DFT results

According to DFT-r2SCAN, a substitutional W impurity at the Si site (W_Si) in orthorhombic NiSi (nickel monosilicide) [Pnma] (chemical potentials bounded by the elemental phases or spontaneous vacancy formation, competing compounds not considered) (remark: not checked against measurements) has a heat of solution of bulk tungsten at the Ni-rich limit of 2.34 eV and a heat of solution of bulk tungsten at the Si-rich limit of 3.28 eV.

At the r²SCAN on r²SCAN+rVV10 geometries level, one He atom in amorphous phosphosilicate with a 1:8 phosphorus-to-silicon atom ratio (represented by Si32P4O74) (most favorable site in one cell, center to nearest glass atom 3.26 Å before insertion, shortest contact after insertion 3.26 Å for He–O) (remark: not checked against measurements; the glass is a bond-switching model) shows a binding energy of the dissolved species in the host (free gas as zero, negative if bound) of -0.01 eV.